Simulation summary

Formula; Case; Functional; Result
single H2O molecule on freestanding graphene with a pore formed by removing one six-carbon ring and substituting N for the 6 edge atoms; at the transition state for passing through; r2SCAN+rVV10; "mean outward in-plane relaxation of the nearest atoms around the opening, away from the guest 0.01 Å; maximum displacement d_max of any atom in the sheet 0.02 Å; membrane deformation energy 0.01 eV; net spin moment 0.00 μB"
one HCl molecule on a suspended pristine bilayer of hexagonal SiO2; in its well within the opening; r2SCAN+rVV10; "mean outward in-plane relaxation of the nearest atoms around the opening, away from the guest 0.03 Å; maximum displacement d_max of any atom in the sheet 0.10 Å; net spin moment 0.00 μB"